We ran HSE06 on r²SCAN geometries on a Zn atom (neighbours O at 1.94, 2.02, 2.05 and 2.13 Å; nearest metal Ga at 2.95 Å; 1.86 Å from the defect) at an O vacancy (charge +1; the missing O was bonded to 2 Ga and 1 Zn; nearest metals Ga at 1.6 Å, Zn at 1.9 Å, Ga at 2.5 Å, Ga at 3.0 Å and In at 3.5 Å) in amorphous multicomponent oxide with In, Ga and Zn cations in a mole ratio of 1:3:2 (remark: not checked against measurements; a learned potential made the glass; it may ionize in a larger cell; the isotropic part lacks core polarization; this form is never the stable one in HSE06) and found that its isotropic ⁶⁷Zn hyperfine coupling constant is 53.1 MHz, its smallest-magnitude principal value of the ⁶⁷Zn hyperfine tensor is 50.1 MHz, its ⁶⁷Zn hyperfine coupling Ayy (intermediate-magnitude principal value) is 51.1 MHz and its principal ⁶⁷Zn HFCC (largest in magnitude) is 58.0 MHz.
When the dissociation of LaOCl into LaO and Cl in the gas phase is calculated with r²SCAN-D4//ωB97X-D3(BJ) (remark: not checked against measurements), the ΔE_diss(0 K) is 4.98 eV.
When aqueous [Pb(C2H6O7P2)(H2O)3] (roughly square pyramidal, singlet, ligand bound by 2 phosphoryl O, protonated at alcohol O and phosphoryl O ×2; ligand, in any protonation state: 1-hydroxyethane-1,1-diphosphonate) is calculated with B3LYP-D4/C-PCM with no outer waters, the distance from the most positive H to its bonded O atom is 0.973 Å, the vibrational ZPE is 471.4 kJ/mol and the coordination number of lead is 5.
When the reaction pyrrole → NC4H4* + H* (by N-H scission) on amorphous Al₂O₃ with 7.2 OH per 100 Å² of surface (1.11 nm² cell, gas at 10 Pa) is calculated with transition-state theory on ωB97M-V//r²SCAN+rVV10 (remark: r2SCAN+rVV10 missed its lab check on sticking probabilities; includes a surface proton's move; one patch of a glass that a learned potential made; the slab has a lower form; with estimated vibrations), the base-10 logarithm of the unimolecular rate constant from the adsorbed state in s⁻¹ at 250 °C is -0.4.
When the reaction MoCp2* + O* → Mo(Cp)* + cyclo[CH(O)CHCHCHCH]* on Mo(111) is calculated with r²SCAN+rVV10//rev-vdW-DF2 (remark: the same calculation in rev-vdW-DF2 missed its lab check; only an estimate, as no saddle converged), the activation barrier from reactants adsorbed at infinite separation is 2.26 eV.
When Er-doped, O-deficient tetragonal HfO₂ (P42/nmc) with Er on 18.8% of cation sites and compensating vacancies on 4.69% of O sites (stress-free, one quasi-random Hf26Er6O61 cell) is calculated with r²SCAN+rVV10 (remark: this method missed its lab check; the polar phase is strongly distorted; the tetragonal cell is distorted, and is tetragonal only on average; nearer to cubic than to tetragonal), the relative energy with respect to the ferroelectric Pca2_1 phase is -49.9 meV per formula unit.
When an O atom (bonded to 2 In and 2 Ga at 1.90 to 2.28 Å) in amorphous multicomponent oxide with In, Ga and Zn cations in a mole ratio of 2:2:1 (defect-free, quenched sample 6) is calculated with HSE06 on r²SCAN geometries (remark: such values missed their lab check; a learned potential made the glass), the nuclear quadrupole coupling constant C_Q of ¹⁷O is 2.73 MHz.
We ran DFT-PBEsol on the S impurity at a coherent Ir(111)–Ru(0001) interface (one solute atom per 0.77 nm², matched at 1:1 surface cells, rotated by 0°, Ru strained by 0.5% and 0.5%) (remark: the same calculation in r2SCAN missed its lab check; an idealized interface, with no sites tried inside the Ru; the conductor would break within itself first) and found that its solute-induced change in the work of separation per solute atom in the Rice-Wang model, solute on the Ir side after fracture (negative = embrittling) is -4.56 eV.